{"formula": "the reaction BH2N(C(CH3)(NCH3))(CH3)* → BHN(C(CH3)(NCH3))(CH3)* + H* on Ru(0001)", "xc": "harmonic transition-state theory on rev-vdW-DF2", "remark": "this method missed its lab check on barriers", "log10 of the rate constant of the forward reaction in s⁻¹ at 200 °C": 12.3, "log10 of the rate constant of the forward reaction in s⁻¹ at 300 °C": 12.5, "log10 of the rate constant of the forward reaction in s⁻¹ at 400 °C": 12.7, "lg(k_rev/s⁻¹) at 300 °C, site-normalised, unit coverages": 10.7, "common logarithm of the reaction probability per molecule striking the surface from the gas at 300 °C": 0.0}
{"formula": "hydroxylated (-111) surface of monoclinic HfO2 with 2.3 terminal and 2.3 bridging OH groups per nm²", "case": "surface O atom (bonded to Hf, and to Hf of the adsorbate; accepting an H bond from O; 0.1 Å above the adsorbate-free surface's top heavy atom) beside the adsorbed product of the step O-H* + Hf(MeCp)2Me(OMe) → O-Hf(MeCp)2Me* + MeOH, adsorbate coverage of 0.76 per nm²", "xc": "HSE06 ΔSCF on r2SCAN+rVV10 geometries", "remark": "its lab check passed, but had no case like this; the product may have lower forms", "O 1s BE (vs. E_vac of the adsorbate-free surface, one-point calibration to experiment) [eV]": 534.47, "O 1s binding energy shift relative to the substrate peak [eV]": -0.73}
{"formula": "Si self-diffusion along the Σ9 (221)[1-10] symmetric tilt grain boundary in diamond-cubic Si", "case": "Q = 0", "xc": "HSE06", "remark": "not checked against measurements; a lower path may exist", "Em of the Si self-interstitial along [1-10] [eV]": 0.49, "Em of the Si self-interstitial along [11-4] [eV]": 1.30}
{"formula": "chlorine substituting for oxygen in amorphous indium gallium zinc oxide (In:Ga:Zn = 10:1:1)", "case": "mean value over the sites", "xc": "HSE06 (relaxed in HSE06)", "remark": "a learned potential made the glass; not checked against measurements; some sites trap no further electrons; some of its traps are shallow in r2SCAN, and may ionise in a larger cell", "transition level ε(-/+) measured down from the CBM [eV]": -0.81}
{"formula": "the gas-phase reaction [Ga(SH)3]2 → 2 Ga(SH)3", "xc": "CCSD(T)//PBE0-D3(BJ)", "remark": "not checked against measurements", "dissociation enthalpy (T = 298 K) [kJ/mol]": 89.3}
{"formula": "copper (Cu)", "sg": "Fm-3m, no. 225", "case": "interstitial B at the (111) extrinsic stacking fault", "xc": "r2SCAN", "remark": "not checked against measurements", "ΔE_seg, most favourable site in the fault, negative values favouring segregation [eV]": -0.086}
{"formula": "indium zinc oxide (amorphous, 1 In per 2 Zn)", "case": "O atom (bonded to 3 In and 1 Zn at 2.03 to 2.34 Å), defect-free, melt-quenched sample 1", "xc": "r2SCAN", "remark": "such values missed their lab check; a learned potential made the glass", "¹⁷O quadrupolar coupling constant C_Q [MHz]": 2.39, "asymmetry parameter of the nuclear quadrupole interaction": 0.84}
{"formula": "zirconium orthosilicate (ZrSiO4)", "sg": "I41/amd, no. 141", "case": "missing zirconium atom (v_Zr), charge +1, spin 1/2, about C1 symmetry, nucleus: Zr with 8 O at 2.09 to 2.30 Å, 4.21 Å from the atom with the most spin", "xc": "r2SCAN on HSE06 geometries", "remark": "the state is in doubt; the isotropic part is numerically unsure by about 3 MHz; the isotropic part lacks core polarization; in a test radical the isotropic part was over 25% off the all-electron value", "⁹¹Zr isotropic hyperfine coupling constant [MHz]": 0.80}
{"formula": "an O vacancy near the interface of amorphous HfO2 on amorphous InGa3Zn2O8", "case": "4.4 Å into the amorphous HfO2 from interface 1, at a site bonded to 3 Hf", "xc": "TASK", "remark": "one site in one model; one charge is only metastable; the defect moves or rebonds away from this site; a lower structure may be missing; the same calculation in HSE06 missed its lab check", "(+2/+1) charge transition level above the a-InGa3Zn2O8 VBM [eV]": 5.67, "(+2/0) charge transition level above the a-InGa3Zn2O8 VBM [eV]": 4.67}
{"formula": "interstitial O in amorphous In-Ga oxide (In:Ga = 2:1)", "case": "at a site where it rests at charge 0 as a peroxide ion, with O bonded to Ga at 2.14 Å, In at 2.24 Å, In at 2.44 Å, and O bonded to Ga at 2.05 Å, In at 2.23 Å, In at 2.40 Å, In at 2.63 Å", "xc": "HISS", "remark": "a learned potential made the glass; not checked against measurements, and a related check on crystals missed; a single hole may be bound too weakly; one site in one model", "transition level ε(-/0) measured down from the CBM [eV]": 1.35, "transition level ε(2-/-) measured down from the CBM [eV]": 2.10, "transition level ε(-/0) measured from the VBM [eV]": 2.12, "transition level ε(2-/-) measured from the VBM [eV]": 1.38}
{"formula": "amorphous In-Ga-Zn-O (In:Ga:Zn = 1:1:2)", "case": "In atom (neighbours O at 2.10, 2.11, 2.12, 2.14 and 2.36 Å; nearest metal Ga at 3.22 Å; 4.22 Å from the defect) at an O vacancy holding one H (charge 0; as H on metal; the missing O was bonded to 1 In, 1 Ga and 2 Zn; nearest metals In at 2.0 Å, In at 2.0 Å, Zn at 2.1 Å, Ga at 2.6 Å and Zn at 3.3 Å)", "xc": "r2SCAN", "remark": "not checked against measurements; a learned potential made the glass; it may ionize in a larger cell; this method's Ga and In couplings were 30 to 70% too small in two measured radicals; the isotropic part lacks core polarization; this form is never the stable one in HSE06", "isotropic part of the ¹¹⁵In hyperfine tensor [MHz]": 173, "¹¹⁵In HFCC (smallest-magnitude principal component) [MHz]": 171, "¹¹⁵In hyperfine coupling tensor principal component (intermediate in magnitude) [MHz]": 172, "largest-magnitude principal value of the ¹¹⁵In hyperfine tensor [MHz]": 177}
{"formula": "gaseous SiMe3(OEt)", "case": "name: ethoxytrimethylsilane", "xc": "binary-encounter-Bethe (BEB) theory on Hartree-Fock orbitals with an ωB97M-V threshold", "remark": "not checked against measurements", "maximum total ionisation cross section by electron impact [Å²]": 18.4, "position of the maximum in the electron ionisation cross-section [eV]": 76}
{"formula": "IGZO (InGaZnO4)", "sg": "P2/m, no. 10", "case": "defect pair of a tungsten-for-indium substitution and a missing indium atom (W_In–v_In), Ga and Zn ordered in rows, charge +1, spin 1/2, on the In site with 6 O at a mean 2.19 Å and the In site with 6 O at a mean 2.19 Å, about C1 symmetry, nucleus: In with 6 O at 2.14 to 2.22 Å, 5.06 Å from the atom with the most spin", "xc": "DD-PBE0 on HSE06 geometries", "atomic spin population (Voronoi partitioning) [electrons]": 0.000}
{"formula": "indium zinc oxide (amorphous, 1 In per 5 Zn)", "case": "nearest metal to an H on metal at an O vacancy holding one H (charge -1; with two electrons trapped on metals)", "xc": "LAK on r2SCAN geometries", "remark": "such values missed their lab check; a learned potential made the glass; most sites may ionize in a larger cell; most sites are probably less stable than at charge +1", "mean absolute ⁶⁷Zn quadrupolar coupling constant C_Q over 4 sites where that atom is Zn [MHz]": 13.4, "lower end of the range of ⁶⁷Zn C_Q magnitudes across 4 sites occupied by zinc [MHz]": 12.4, "highest absolute value of C_Q(⁶⁷Zn) across 4 Zn-occupied sites [MHz]": 14.4, "1σ width of the distribution of zinc-67 quadrupolar coupling (C_Q) magnitudes over 4 Zn sites [MHz]": 1.0}
{"formula": "Rh(111) (clean surface)", "case": "Cl atom (bonded to Mo) of intact adsorbed MoO2Cl2, adsorbate coverage of 1.01 per nm²", "xc": "r2SCAN on r2SCAN+rVV10 geometries", "remark": "at best metastable, as a reacted form is lower", "ground-state QTAIM charge of Cl [e]": -0.50}
{"formula": "H2* on Al-terminated θ-CuAl2(001) with 9.6 Cl* per nm² already present", "case": "surface cell area 1.46 nm²", "xc": "optB88-vdW//rev-vdW-DF2", "remark": "the same calculation in rev-vdW-DF2 missed its lab check on clean surfaces; the surface itself rearranges; the layer has a lower arrangement that the search missed; may include a further rebuilding of the surface", "adsorbate binding energy (negative = attractive) [eV]": -0.19, "change in adsorption energy relative to the clean surface (positive = weaker binding) [eV]": -0.12}
{"formula": "HZO (HfZrO4)", "sg": "Pc, no. 7", "case": "defect pair of a silicon-for-hafnium substitution and an oxygen self-interstitial (Si_Hf–O_i), polar orthorhombic phase, Hf and Zr in alternate (001) planes, charge -2, on the O site with 2 Hf at 2.04 to 2.13 Å and 1 Zr at 2.17 Å and the O site with 2 Zr at 2.03 to 2.16 Å and 1 Hf at 2.13 Å, atom: O with 1 Si at 1.66 Å, 1 Hf at 2.18 Å and 1 Zr at 2.24 Å, part of the defect", "xc": "r2SCAN ΔSCF", "remark": "such values missed their lab check", "O 1s core-level binding energy shift relative to the average over O sites in the perfect crystal [eV]": -0.14, "initial-state term of ΔEB(O 1s) (reference: mean over O sites in the perfect lattice) [eV]": -0.55, "final-state contribution to the O 1s core-level shift relative to the average over O sites in the perfect crystal [eV]": 0.41}
{"formula": "reaction chain-C6* → 2 CCC* on Ru/Si-terminated CsCl-type RuSi(110)", "case": "chain-C6: a chain of bare carbon atoms", "xc": "r2SCAN+rVV10//rev-vdW-DF2", "remark": "the same calculation in rev-vdW-DF2 missed its lab check", "activation barrier relative to the adsorbed reactant [eV]": 1.47}
{"formula": "amorphous Al2O3 surface bearing 7.2 OH groups per nm²", "case": "bis(ethylbenzene)molybdenum adsorbed on a full inhibitor layer of (dimethylamino)trimethylsilane (bound by SiMe3(NMe2) + H* → SiC3H9* + C2H7N; 2.7 per nm²), less one molecule per cell,, 1.11 nm² supercell", "xc": "rev-vdW-DF2//r2SCAN+rVV10", "remark": "not checked against measurements; crowded by its periodic images; one patch of a glass that a learned potential made; the slab has a lower form", "energy change on adsorption of the intact molecule (negative if bound) [eV]": -0.83}
{"formula": "a Si dangling bond (backed by two Si and one O) near the interface of HfO2 on Si(001)", "case": "0.6 Å into the Si from interface 2, the lower (001) face of Si against HfO2, total charge 0, reaction: Si-H + H′2 → Si-H′ + HH′", "xc": "r2SCAN", "remark": "one path at one site in one model; the same calculation in HSE06 missed its lab check", "saddle-point energy measured from the neutral passivated site and a gas-phase H2 molecule at infinite separation [eV]": 2.15}
{"formula": "perovskite SrTiO3 with 2 Ga for Ti and 1 O vacancy in 8 formula units", "case": "lowest arrangement found, stress-free, space group Pmm2, pseudocubic axes a ≤ b ≤ c", "xc": "r2SCAN+rVV10", "remark": "not checked against measurements; its symmetry isn't settled", "unit-cell edge length a [Å]": 3.881, "b lattice parameter [Å]": 3.883, "c-axis length [Å]": 3.902, "formula-unit volume [Å^3]": 58.80, "average bond angle at anions shared by neighboring octahedra [°]": 173.7}
{"formula": "reaction MoHF5* + H* → MoF5* + H2* on the Mo(110) surface", "xc": "optB88-vdW//rev-vdW-DF2", "remark": "the same calculation in rev-vdW-DF2 missed its lab check; only an estimate, as no saddle converged", "transition-state energy relative to the separately adsorbed reactants [eV]": 1.07}
{"formula": "bare TiSi2 (001) substrate (C54 phase)", "case": "C atom (in C2H6In; bonded to 3 H and In) of reacted InMe3 (split into C2H6In (on Si and Ti) and CH3 (on Si)), adsorbate coverage of 0.64 per nm²", "xc": "PBEsol ΔSCF on r2SCAN+rVV10 geometries", "remark": "not checked against measurements; the thin slab distorts; the surface is metastable, as it has a lower form; other products may be lower", "C 1s binding energy shift with respect to C bound to 3 H and one In in gaseous trimethylindium after addition of the adsorbate-free substrate's work function [eV]": -1.45}
{"formula": "hydrogenated amorphous silicon, with 10% H (modelled as H12Si108)", "case": "reaction Si-Si + HF → Si-F + H-Si of one molecule with one Si-Si bond, at one 2.37 Å bond picked as typical, with the attacked Si bonded to 4 Si, and the leaving Si to 4 Si at angles of 90°, 96° and 116° to the bond", "xc": "PBE0-D3(BJ) on r2SCAN+rVV10 geometries", "remark": "barely checked against measurements; a learned potential made the glass; probably about 0.2 eV too low, to judge by coupled cluster on molecules; the highest of 2 saddles", "activation energy relative to the molecule's lowest-energy state next to the bond [eV]": 0.46}